First-principles data

| compound | case | theory | remark | migration barrier into a neighboring Ti vacancy [eV] |
|---|---|---|---|---|
| Sb on Ti's site in amorphous Ti47N33O20 | mean over sites | PBEsol on r²SCAN geometries | not checked against measurements; a learned potential made the glass; some hops don't start from their lowest state; sites were chosen for an easy hop of the host's atom | 0.25 |